compound; system; functional; remark; ²⁷Al Fermi contact coupling A_iso [MHz]; axial part b of the aluminum-27 hyperfine interaction (A∥ = A_iso + 2b) [MHz]
AlN; Ge–Zn defect pair (Ge_{Al}–Zn_{Al}), charge -1, spin 1/2, about C1 symmetry, nucleus: Al with 4 N at 1.84 to 1.90 Å, 3.21 Å from the atom with the most spin; DD-PBE0 on HSE06 geometries; "this charge is never the stable one; the isotropic part lacks core polarization"; 22.6; 2.14